Calculated properties

Calculations on Sn on Se's site in Ge4Se3S (P-1) (an ordered alloy, on the 2i site with 3 Ge neighbours at a mean 2.57 Å) with r2SCAN+rVV10 with HSE06 band edges (remark: a further charge may be stable; a lower state may be missing) yield a minimum stable charge q$_{min}$ of -2 e.

With rev-vdW-DF2//r2SCAN+rVV10, we obtain for the reaction O-H* + Co(iPr-amd)2 → O-Co(iPr-amd)* + HiPr-amd (first ligand exchange; iPr-amd = N,N'-diisopropylacetamidinato) on α-cristobalite SiO2(101) with 4.9 single silanols per nm² (1.63 nm² cell) (remark: r2SCAN+rVV10 missed its lab check on barriers; a spin crossing wasn't calculated) a transition-state energy relative to the separated reactants of -0.78 eV, a reverse barrier from the adsorbed products of 0.82 eV and an energetic span δE, max(E$_{j}$ − E$_{i}$) with state j after state i, desorption included of 1.31 eV.

With r2SCAN+rVV10, we obtain for an unsupported (111) nanosheet comprising 5 cationic layers of orthorhombic Pca21-HfO$_{2}$ (polar axis ∥ c, 4 O_ads (peroxide)/45 Å² on each face) (remark: not checked against measurements; the relaxation didn't fully converge; without spin, though a triplet is lower in r2SCAN+rVV10) a mean bond length of peroxide O bound to 1 cation (at the polarization's positive face) of 2.06 Å, a mean Bader charge of peroxide O bound to 1 cation (at the polarization's positive face) of -0.48 e, a mean bond length of peroxide O bound to 2 cations (at the polarization's positive face) of 2.20 Å, a mean Bader charge of peroxide O bound to 2 cations (at the polarization's positive face) of -0.58 e, a mean bond length of peroxide O bound to 3 cations (at the polarization's positive face) of 2.20 Å and a mean Bader charge of peroxide O bound to 3 cations (at the polarization's positive face) of -0.77 e.

With r2SCAN, we obtain for a nearest-neighbor $\mathrm{La_{Hf}}$–$\mathrm{N_{O}}$ pair in HfZrO$_{4}$ (No. 7) (polar orthorhombic phase, Hf and Zr in alternate (001) planes, charge +2, at a 4-fold site of O, C1 symmetry, local vibrational mode: the highest of 2) (remark: its lab check passed, but had no case like this) a wave number within the harmonic approximation of 967 cm⁻¹ and a ν̃_harm (¹⁴N → ¹⁵N at the defect's N) of 949 cm⁻¹.

With r2SCAN, we obtain for the Σ59 (553)[1-10] symmetric tilt grain boundary in fcc Cu (pulled along its normal at 0 K with the lateral lattice held, 50-site bicrystal 2.5 Å across at its narrowest with boundaries 12 Å apart, 450 eV cutoff) (remark: a rearranged structure's, as it gave way in part first, so it may depend much on the loading steps) a mean lateral stress at the highest normal stress, tension positive of 10.6 GPa and a boundary-plane shear stress at maximum normal stress of 0.7 GPa.

Calculations on the $\mathrm{Ba_{Cd}}$ defect in hawleyite (CdS) with HSE06 (remark: a charge may not be stable) yield a charge-state transition level (2+/0) referenced to the VBM of 0.06 eV and a charge-state transition level (2+/0) under the CBM of 2.04 eV.

Calculations on Be-doped layered hexagonal ZnO (8.33% of cation sites, layers held flat) (epitaxially strained to the (0001) plane of the wurtzite phase at 0% biaxial strain, single Zn$_{44}$Be$_{4}$O$_{48}$ SQS) with r2SCAN+rVV10 (remark: not checked against measurements) yield a unit-cell dimension a of 3.178 angstrom and a c-axis lattice constant of 4.915 angstrom.

Calculations on the reaction H2O(g) → O(surface) + H2(g) on Ge(100)-(2×1), with one Cl on each dimer atom, after adsorbing 12.5 O per nm² (1.28 nm² cell) with r2SCAN+rVV10 (remark: this method missed its lab check on metals; a rebuilt layer, which a real surface needn't reach) yield a cumulative average reaction energy up to this coverage, starting from zero of -0.08 eV.

With r2SCAN+rVV10, we obtain for a shorted MIM structure with TiN(001) plates and a (001)-oriented P4mm PbZr$_{0.5}$Ti$_{0.5}$O$_{3}$ insulator (16 cation planes thick, ending in (Zr,Ti)O2 below and PbO above, ordered alloy, rock-salt TiN strained to fit the film, abrupt single-domain model, polarized toward the top interface, planes counted from the interface that the polarization points away from) (remark: not checked against measurements; the electrode is strained by up to 5.5%) a polar cation–anion off-centring along the film normal in cation layer 1 of 0.40 angstrom, a polar cation–anion off-centring along the film normal in cation layer 2 of 0.47 angstrom, a polar cation–anion off-centring along the film normal in cation layer 3 of 0.37 angstrom, a polar cation–anion off-centring along the film normal in cation layer 4 of 0.49 angstrom, a polar cation–anion off-centring along the film normal in cation layer 5 of 0.36 angstrom and a polar cation–anion off-centring along the film normal in cation layer 6 of 0.49 angstrom.

Calculations on a shorted capacitor of polar (Pca21) Hf0.5Zr0.5O2 (001) between W(110) electrodes (8 cation planes thick, ordered alloy, bcc W strained to fit the film, abrupt single-domain model, polarization counted from cubic fluorite, with Ru in place of the metal of the electrode's first plane at its top interface, polarized away from the top interface) with HSE06 band edges on the r2SCAN+rVV10 line-up (remark: this method missed its lab check) yield a Φ$_{n}$ (P pointing away from the interface) of 2.38 eV, a Φ$_{n}$ (P pointing toward the interface) of 2.47 eV, a hole SBH at the interface on the tail side of the polarization vector of 3.38 eV and a p-type Schottky barrier with polarisation pointing towards the interface of 3.30 eV.

With r2SCAN, we obtain for anion-site As-doped (4.17%) layered hexagonal AlN, constrained flat (σ = 0, Al$_{48}$N$_{46}$As$_{2}$ supercell) (remark: the same calculation in HSE06 missed its lab check) a theoretical VBM–CBM gap (counting any defect levels) of 2.79 eV.

Calculations on a Zn atom (neighbours O at 1.97, 1.99 and 2.01 Å; H at 1.70 Å; nearest metal Zn at 2.60 Å; 1.7 Å from the defect) at an O vacancy with one H 4.8 Å away (charge -1; as H on metal; the missing O was bonded to 1 In and 2 Zn; the metals nearest to the vacant site are In at 1.4 Å, Zn at 2.0 Å, Zn at 2.5 Å, Zn at 3.1 Å and Zn at 3.3 Å) in amorphous In-Ga-Zn oxide (In:Ga:Zn = 1:1:2) with r2SCAN (remark: such values missed their lab check; a learned potential made the glass; metals trap two of the electrons, and in HSE06 such forms are almost never as stable as charge +1) yield a ⁶⁷Zn C_Q of -20.8 MHz and an asymmetry η$_{Q}$ of the quadrupole coupling tensor of 0.59.

With a mean-field microkinetic model on optB88-vdW//rev-vdW-DF2 (worse than guessing on published processes), we obtain for thermal ALD of MoSi2 on Si-terminated hexagonal MoSi2(10-11) from Mo(N(CH3)2)4, then SiH4 (doses: 10 Pa for 2 s then 100 Pa for 10 s, with 5 s purges) (remark: this model missed its lab check; growth from the precursor alone may be false; the model has no sink for the precursor's carbon, so any that stays limits growth; saturation is unsure, as dense layers rebuild the surface; unlimited, CVD-like growth from an endless supply of gas, off the film's composition, with solid MoC favoured; the amount may depend on the film's assumed reach; the precursor alone deposits more if its residues can form a compound) a net per-cycle Mo growth at 300 °C of 2800 atoms/nm² and a net per-cycle Si growth at 300 °C of 2800 atoms/nm².

With r2SCAN, we obtain for a Si vacancy near the interface of Si3N4 on Si(111) (4.6 Å into the Si from interface 1, at a site bonded to 4 Si) (remark: one site in one model; a nearby site is lower; a lower state of another sort isn't counted; not converged with the cell's size; the same calculation in HSE06 missed its lab check) an effective electron correlation energy, U_eff, of the defect in charge state -1 of 0.49 eV and an effective electron correlation energy, U_eff, of the defect in charge state -2 of 0.32 eV.

With RPBE//rev-vdW-DF2, we obtain for the step Ir(acac)3* → Ir(CH$_{3}$C(O)CC(CH$_{3}$)O)(acac)2* + H* on the (211) face of iridium precovered by 5.5 CH$_{3}$ adsorbates per nm² (1.82 nm² cell, acac: acetylacetonate) (remark: the reactant is unbound in this method, so this means little) a transition-state energy relative to the adsorbed reactant of 0.91 eV.

With r2SCAN, we obtain for interstitial O near the a-HfO$_{2}$/a-InGaZnO$_{4}$ interface (interface 1, 1.1 Å into a-InGaZnO$_{4}$, bonds to 1 Hf + 1 O + 1 Zn (q = +2) and to 2 In + 1 Zn (q = -2)) (remark: one site in one model; a metastable level in HSE06; the glass itself may hold the carrier; includes a wider rearrangement of the stack; the defect moves or rebonds away from this site; the same calculation in HSE06 missed its lab check) a +1/0 trap level above the valence band edge of amorphous InGaZnO$_{4}$ of 0.31 eV.

With r2SCAN, we obtain for a substrate-free layer, 0.42 nm thick, parallel to the (110) plane of OsSi (No. 221) (at 300 K, for charge transport in the [001] direction in a slab of 2 atomic planes) (remark: not checked against measurements) a ballistic conductance per unit width at E − E$_{F}$ = -0.2 eV of 6.06 G₀/nm, a ballistic conductance per unit width at E − E$_{F}$ = -0.1 eV of 5.83 G₀/nm, a ballistic conductance per unit width at E − E$_{F}$ = +0.1 eV of 6.15 G₀/nm and a ballistic conductance per unit width at E − E$_{F}$ = +0.2 eV of 6.21 G₀/nm.

Calculations on an O atom (neighbours In at 2.05 Å (which has 4 O), In at 2.08 Å (5 O), In at 2.12 Å (6 O)) in amorphous InGaZnO4 of low density (4.75 g/cm³) (defect-free, quenched sample 8, 1 eV broadening, energy scale calibrated to ZnO's measured peak) with r2SCAN with half a core hole (remark: not checked against measurements; a learned potential made the glass) yield a X-ray absorption cross-section σ at O K-edge peak 1 of 3 of 0.80 Mb, an O K-edge XAS intensity at the top of peak 2 of 3 (as a cross section) of 1.04 Mb and a σ$_{abs}$ at the 3rd of 3 O K-edge peaks of 0.61 Mb.

With r2SCAN+rVV10, we obtain for initially bare RuAl(110), after adsorbing 12.0 O per nm² (1.00 nm² cell) (remark: a rebuilt layer, which a real surface needn't reach; from a provisional projection; r2SCAN+rVV10's magnetism here may be an artefact) an average O-Al ICOHP for added O bonded to 3 Al (at least one of them more than 0.6 Å above the O) of -5.38 eV and a bond order (ICOBI) averaged over the bonds from added O to its Al neighbours (3 bonded, one or more over 0.6 Å higher than the O) of 0.51.

Calculations on the aqueous SiF$_{3}$-OSiF$_{3}$ + HF$_{2}$⁻ reaction (Si–O cleavage, SiO$_{2}$ cluster model) (extra explicit waters: 3, etchant: 1 M, mechanism: associative) with ωB97M-V/SMD//B3LYP-D4 (remark: this method missed its lab check) yield a ΔG of the first intermediate (adduct) vs. separated reactants at 25 °C of -39.5 kJ mol⁻¹, a relative Gibbs energy of TS2 (Si-F formation and H transfer, 25 °C, separated reactants = 0) of -33.5 kJ mol⁻¹, a ΔG of the second intermediate vs. separated reactants (adduct, 25 °C) of -61.0 kJ mol⁻¹, a free energy of the third transition state (Si-O bond breaking with hydrogen transfer) with respect to the isolated reactants at 25 °C of -47.8 kJ mol⁻¹ and a ΔG of the product complex vs. separated reactants (25 °C) of -72.9 kJ mol⁻¹.

With r2SCAN-D4/SMD//B3LYP-D4, we obtain for the aqueous cleavage of the In-P bond of In(OH)2(H2O)-PH2 (a cluster model of InP) by acid hydrolysis with H3O⁺ (3 further explicit waters, etchant at 1 mol/L, hydrolysis) (remark: this method missed its lab check; the change with temperature is unreliable; the metal has fewer neighbors than in many solids, so may react far more easily than its film; the metal may hold too few waters; ωB97M-V's barriers on metals are below measured ones) a per-bond log10 TST rate (rate in s⁻¹) for 1 M etchant at T = 80 °C of 1.9 and a per-bond log10 TST rate (rate in s⁻¹) for 1 M etchant at T = 160 °C of 4.0.

Calculations on a Zn atom (bonded to 4 O; 3.90 Å from the defect) at an O vacancy (charge +2; the missing O was bonded to 4 Zn; nearest metals Zn at 2.1 Å, Zn at 2.6 Å, Zn at 2.7 Å, Zn at 2.8 Å and Zn at 3.4 Å) in amorphous gallium zinc oxide with an atomic Ga:Zn ratio of 1:5 with r2SCAN (remark: such values missed their lab check; a learned potential made the glass; the sign means little, as η is near 1) yield a ⁶⁷Zn C_Q of -23.4 MHz and an asymmetry η$_{Q}$ of the quadrupole coupling tensor of 0.98.

Calculations on S_1 on clean GaN(10-10) with transition-state theory on r2SCAN+rVV10 (remark: this method missed its lab check on barriers; the search for paths was incomplete; the program warned about an electronic state; assumes that the spin changes freely along the path) yield a Γ$_{hop}$ per path in the second easiest direction at 25 °C of 9.9e-11 s⁻¹, a Γ$_{hop}$ per path in the second easiest direction at 100 °C of 4.9e-06 s⁻¹, a Γ$_{hop}$ per path in the second easiest direction at 250 °C of 1.1 s⁻¹ and a Γ$_{hop}$ per path in the second easiest direction at 400 °C of 1100 s⁻¹.

Calculations on an O atom (bonded to 1 In and 2 Zn; 3.82 Å from the defect) at an O vacancy (charge 0; the missing O was bonded to 4 Zn; nearest metals Zn at 1.6 Å, Zn at 1.8 Å, Zn at 1.8 Å, Zn at 2.9 Å and Zn at 3.1 Å) in amorphous indium gallium zinc oxide with an atomic ratio of In:Ga:Zn = 1:3:6 with LAK on r2SCAN geometries (remark: such values missed their lab check; a learned potential made the glass) yield a ¹⁷O NMR quadrupolar coupling parameter C_Q of 4.76 MHz.

With transition-state theory on r2SCAN+rVV10, we obtain for the reaction GeH3SiH3(g) → GeH2SiH3* + H* (dissociative adsorption) at neighbouring atoms of two dimers in one row (bare Si and bare Si) on (001)-oriented silicon with a clean 2×1 surface (2.36 nm² surface cell) (remark: this method missed its lab check on barriers) a log10 of the first-order rate constant in s⁻¹ for barrier crossing from the adsorbed state at 800 °C of 10.7 and a log10 of the first-order rate constant in s⁻¹ for barrier crossing from the adsorbed state at 1000 °C of 10.9.

Calculations on an In atom (with a share of the trapped electrons; neighbours O at 2.09, 2.14 and 2.15 Å; nearest metal In at 2.89 Å; 2.1 Å from the defect) at an O vacancy holding one H (charge -1; as H on metal; the missing O was bonded to 4 In; nearest metals In at 2.1 Å, In at 2.1 Å, In at 2.5 Å, In at 2.6 Å and In at 2.8 Å) in amorphous indium gallium zinc oxide with an atomic ratio of In:Ga:Zn = 3:1:1 with r2SCAN (remark: such values missed their lab check, which had only other elements; a learned potential made the glass; it may ionize in a larger cell; metals trap two of the electrons, and in HSE06 such forms are almost never as stable as charge +1; the sign means little, as η is near 1) yield a C_Q(¹¹⁵In) of 305 MHz and an asymmetry η$_{Q}$ of the quadrupole coupling tensor of 1.

Calculations on the $\mathrm{Gd_{Ta}}$ defect in LiNbO3-type LiTaO$_{3}$ (chemical potentials referenced to the elemental phases) with HSE06 (remark: a hybrid suits this metal reservoir poorly; the guest's 4f shell is frozen; not checked against measurements) yield a formation energy for E$_{F}$ in the middle of the band gap of 2.21 eV, a thermodynamically stable charge state at E$_{F}$ = E$_{VBM}$ + E$_{g}$/2 of -2 e, an E$_{f}$(q = +4, E$_{F}$ = E$_{VBM}$) of 1.07 eV, an E$_{f}$(q = +3, E$_{F}$ = E$_{VBM}$) of 1.31 eV, an E$_{f}$(q = +2, E$_{F}$ = E$_{VBM}$) of 2.21 eV and an E$_{f}$(q = -2, E$_{F}$ = E$_{VBM}$) of 7.64 eV.

Calculations on the cleavage of SiH$_{3}$CH$_{3}$* into SiH$_{2}$CH$_{3}$* and H* on the (100) face of Co/Si-terminated CoSi predosed with 2.6 acac per square nanometre (1.56 nm² cell, acac: acetylacetonate) with harmonic transition-state theory on rev-vdW-DF2 (remark: this method missed its lab check on clean surfaces' barriers; any barrier to entering the layer is left out) yield a log10 of the reactive sticking coefficient at 300 °C, neglecting site blocking by the layer of -2.7.

Calculations on the $\mathrm{As_{Ga}}$ defect in beta-Ga$_{2}$O$_{3}$ (No. 12) (charge +1, spin 1/2, on the Ga site with 4 O at a mean 1.84 Å, about Cs symmetry, nucleus: Ga with 4 O at 1.83 to 1.86 Å, 5.89 Å from the atom with the most spin) with PBEsol on HSE06 geometries (remark: this charge is never the stable one; the isotropic part lacks core polarization) yield a ⁶⁹Ga isotropic hyperfine coupling of 35.0 MHz and an axial hyperfine coupling constant b of ⁶⁹Ga (with A∥ = a + 2b) of 1.53 MHz.

With HSE06 on r2SCAN geometries, we obtain for an O atom (bonded to 3 Ga; 3.79 Å from the defect) at an O vacancy holding two H (charge 0; as two H on metals; the missing O was bonded to 2 Ga and 1 Zn; nearest metals Ga at 1.8 Å, Ga at 2.4 Å, Zn at 2.6 Å, Ga at 3.0 Å and Ga at 3.6 Å) in amorphous indium gallium zinc oxide with an atomic ratio of In:Ga:Zn = 1:4:1 (remark: such values missed their lab check; a learned potential made the glass; includes a lasting rearrangement of the glass) a ¹⁷O NMR quadrupolar coupling parameter C_Q of 5.48 MHz.

Calculations on a surface Ta atom (bonded to 2 H and 10 Ta; level with the adsorbate-free surface's top heavy atom; one of 2 alike) beside reacted SiH3(NiPr2) (split into C6H14NSi (on Ta) and 3 × H (on Ta)) on clean Ta(110) surface (adsorption density 0.81 nm⁻²) with RPBE ΔSCF on r2SCAN+rVV10 geometries (remark: its lab check passed, but had no case like this; other products may be lower) yield a Ta 4f7/2 core-level binding energy relative to E$_{F}$ (calibrated against one experimental peak) of 22.03 eV and a binding energy offset of the tantalum 4f7/2 photoemission peak from the substrate's own peak of 0.46 eV.

With RPBE//r2SCAN+rVV10, we obtain for the reaction Zr(OCH3)3* + F* + CH3OH(g) → Zr(OCH3)4* + HF(g) at a top Zr atom (originally bonded to 6 F) on ZrF$_{4}$ in the amorphous phase (surface unit cell of 1.39 nm²) (remark: not checked against measurements; a state may be metastable; one site of one small amorphous model) a reaction energy ΔE for taking up the ligand of 1.22 eV.